Computed values

[r2SCAN on HSE06 geometries] HfZrO4 (hafnium zirconium oxide) in Pc, Co replacing Hf (Co_Hf), polar orthorhombic phase, Hf and Zr in alternate (001) planes, charge +1, spin 1, about C1 symmetry, nucleus: Co with 6 O at 1.85 to 1.95 Å, part of the defect and with the most spin (remark: not checked against measurements; a lower, rearranged state exists; the ground state is unsure): ⁵⁹Co nuclear quadrupole coupling constant = -104 MHz
[PBEsol on HSE06 geometries] α-GaN, Co replacing Ga (Co_Ga), charge +1, spin 5/2, about C3v symmetry, nucleus: Co with 4 N at 1.90 to 1.91 Å, part of the defect and with the most spin (remark: not checked against measurements): ⁵⁹Co nuclear quadrupole coupling constant = 3.98 MHz
[PBEsol on HSE06 geometries] cubic diamond (C), Co on a lattice site (Co_C), charge -1, spin 1, about C3v symmetry, nucleus: Co with 4 C at 1.76 Å, part of the defect and with the most spin (remark: not checked against measurements): ⁵⁹Co nuclear quadrupole coupling constant = 185 MHz
[HSE06 hybrid DFT] MgO (magnesium oxide) in Fm-3m, Co replacing Mg (Co_Mg), charge +2, spin 1/2, about D3d symmetry, nucleus: Co with 6 O at 1.92 Å, part of the defect and with the most spin (remark: not checked against measurements): ⁵⁹Co nuclear quadrupole coupling constant = 149 MHz, quadrupole asymmetry parameter = 0.00